* Al4Ba (I4/mmm), +4.5% biaxial strain in the (001) plane: PBE+D3 (remark: without LO-TO splitting) highest-frequency Γ mode without LO–TO splitting 305 1/cm
* ZrRu2Nb2N5 (Imm2): PET-OMat-S (machine-learned potential) (remark: without LO-TO splitting) highest-frequency Γ mode without LO–TO splitting 556 1/cm